Calculated properties

| Formula | Case | Method | Remark | lg(r_net / s⁻¹) per site, competing pathways excluded, T = 250 °C | lg(r_net / s⁻¹) per site, competing pathways excluded, T = 400 °C | lg(r_net / s⁻¹) per site, competing pathways excluded, T = 550 °C |
|---|---|---|---|---|---|---|
| a-SiO₂ with an OH site density of 4.1 sites/nm² | reaction O-[C3H9Si]* + TiBr4 → O-TiBr3* + [C3H9Si]Br at a full inhibitor layer of (dimethylamino)trimethylsilane (bound by SiMe3(NMe2) + H* → SiC3H9* + C2H7N; 2.8 per nm²), 1.45 nm² surface unit cell, gas-phase pressure of 10 Pa | transition-state theory on rev-vdW-DF2//r2SCAN+rVV10 | not checked against measurements; one patch of a glass that a learned potential made; the slab has a lower form; with estimated vibrations | -17.2 | -13.6 | -11.2 |